Simulation summary

formula; symmetry; system; method; remark; result
CrVO4-type VPO4; Cmcm; temperature: 600; hybrid DFT (HSE06); without scattering by spins; "maximum directional lattice thermal conductivity κ_lat at T = 600 K (BTE with HSE06 force constants) 11.61 W/mK; mean lattice contribution to the thermal conductivity at 600 K with all elements monoisotopic (Boltzmann equation, HSE06) 9.79 W/mK; a-axis lattice thermal conductivity at 600 K (BTE, HSE06) 11.61 W/mK; phononic thermal conductivity κph parallel to the crystallographic b axis at 600 K from the BTE at the HSE06 level 8.96 W/mK; κL along c at 600 K (HSE06, phonon BTE) 8.78 W/mK"
rock-salt quicklime; No. 225; temperature: 600; hybrid DFT (HSE06); -; "maximum directional lattice thermal conductivity κ_lat at T = 600 K (BTE with HSE06 force constants) 11.25 W/mK; mean lattice contribution to the thermal conductivity at 600 K with all elements monoisotopic (Boltzmann equation, HSE06) 11.40 W/mK; fraction of the scattering of heat-carrying phonons arising from four-phonon (4ph) processes in an HSE06 Boltzmann transport calculation at 600 K 18.4 %; κ-weighted median phonon MFP (HSE06, BTE, 600 K) 13.3 nm; a-axis lattice thermal conductivity at 600 K (BTE, HSE06) 11.25 W/mK; phononic thermal conductivity κph parallel to the crystallographic b axis at 600 K from the BTE at the HSE06 level 11.25 W/mK"